We ran r²SCAN on Ca₂BiTaO₆ (space group P2₁) and found that its compression modulus is 128 GPa.

When HfTi3N4 (space group Pm-3m) is calculated with r²SCAN, the compression modulus is 287 GPa.

When Hf₂ZrN₄ (space group Cmcm) is calculated with r²SCAN, the compression modulus is 246 GPa.

We ran r²SCAN on Os₂Ir₃Ga₂Al₇ (space group P-4n2) and found that its compression modulus is 189 GPa.

When SrCaYInTe₄ (space group P2/m) is calculated with r²SCAN, the compression modulus is 36 GPa.

We ran r²SCAN on BeAlCrSe4 (space group Imma) and found that its compression modulus is 81 GPa.

We ran r²SCAN on Sc31N32 (space group Pm-3m) and found that its compression modulus is 206 GPa.

When Zn₂Ni₃O₈ (space group P4₃32) is calculated with r2SCAN+U, the compression modulus is 169 GPa.

When V₃AlC₂ (space group P6₃/mmc) is calculated with r²SCAN, the compression modulus is 211 GPa.

We ran r²SCAN on Au₇InGa₃Rh₃O₁₄ (space group P6₃) and found that its compression modulus is 174 GPa.

When BiScO₄ (space group P-42₁m) is calculated with r2SCAN+rVV10, the compression modulus is 168 GPa.

When Dy₂Mn₂BeB₇ (space group Pmc2₁) is calculated with r²SCAN, the compression modulus is 182 GPa.